Formula  Symmetry  Case  Method  Calculated band gap Eg [eV]
Mg3 Pt7  -  (100) film, film thickness ~14 Å, {110}-oriented with respect to the parent cubic axes  HSE06  0.0
Ag1 In1  -  (100) film, with a thickness of about 13 Å, orientation given in the ordered crystal's own axes  PBEsol  0.0
CaYAuSn  F-43m  -  HISS+SOC  0.0
Ge1 Si5 V1 W2  I4mm, #107  -  HSE06  0.0
Li2 O1  -  (311) film, film thickness ~14 Å  HSE06  3.9
(110)-oriented Bi1 Ca1 I1 O2 surface  Cmcm, #63  5.2-Å-thick slab  HSE06  4.2
Ag2 Pt3  I4/mmm, #139  -  HISS  0.0
(110)-oriented full-Heusler VRu2Ga surface  -  8.4-Å-thick slab  LDA  0.0
Ge1 Te1  -  (100) film, film thickness ~12 Å  LDA  0.5
Ca4 In1 Pd1  C2/c, #15  -  HSE06  0.0
(010)-oriented Ca2 Ni1 surface  Pnma, #62  9.9-Å-thick slab  LDA  0.0
(100)-oriented Be4 Cd1 Te5 surface  I-4m2, #119  6.1-Å-thick slab  HSE06  1.3